We ran PBEsol on a two-dimensional crystal of WHfSTe3 (remark: doubtful) and found that its electron work function is 4.94 eV.